Simulation summary

DFT-r2SCAN run on MgZr₃Co₄ (R3̄m) finished: volume scaling exponent of the magnetic moment = 1.83, bulk modulus −V(∂P/∂V) = 128 GPa
DFT-r2SCAN run on YScCo₂Al (Imm2) finished: volume scaling exponent of the magnetic moment = 3.44, bulk modulus −V(∂P/∂V) = 91.1 GPa
DFT-r2SCAN run on Y₅ScZn₄ (Pmmm) finished: volume scaling exponent of the magnetic moment = 0.16, bulk modulus −V(∂P/∂V) = 59.4 GPa
DFT-r2SCAN run on Y6PtSn2 (P-62m) finished: volume scaling exponent of the magnetic moment = -0.12, bulk modulus −V(∂P/∂V) = 66.1 GPa
DFT-r2SCAN run on CaCrNiAs₂ (I4̄m2) finished: volume scaling exponent of the magnetic moment = 1.17, bulk modulus −V(∂P/∂V) = 67.2 GPa
DFT-r2SCAN run on Mn₃Ni₂RhAs₃ (Amm2) finished: volume scaling exponent of the magnetic moment = 0.59, bulk modulus −V(∂P/∂V) = 129 GPa
DFT-r2SCAN run on Ho₃CrB₇ (Cmcm) (remark: 4f moments left out) finished: volume scaling exponent of the magnetic moment = 1.33, bulk modulus −V(∂P/∂V) = 171 GPa
DFT-r2SCAN run on VCr5Si2 (P-4m2) finished: volume scaling exponent of the magnetic moment = 15.7, bulk modulus −V(∂P/∂V) = 171 GPa